Calculated properties

Formula  Space group  Method  Remark  Mixing enthalpy with respect to Cm InGa₂As₂Sb and Cm InGa₂N₂Sb [meV per atom]
InGa₂AsNSb  P1  optB86b-vdW  doubtful: it includes the strain energy of another functional's geometry  8.509
In₂Ga₄As₃NSb₂  P1  r2SCAN  -  12.65
In₂Ga₄AsN₃Sb₂  P1  optB86b-vdW  doubtful: it includes the strain energy of another functional's geometry  20.54